DFT results

Within r2SCAN ΔSCF on r2SCAN+rVV10 geometries, a surface Zn atom (bonded to 3 O, and to Cl of the adsorbate; 1.3 Å below the adsorbate-free surface's top heavy atom) beside reacted SiH2Cl2 (split into ClH2Si (on O) and Cl (on Zn)) on hydroxylated w-ZnO(0001) with a bridging OH coverage of 5.6 nm⁻² (surface concentration Γ = 0.92 nm⁻²) (remark: its lab check passed, but had no case like this; the slab has an unscreened polarization field; other products may be lower) is found to have a final-state (screening) contribution to the Zn 2p3/2 binding energy shift from the substrate line of 0.09 eV.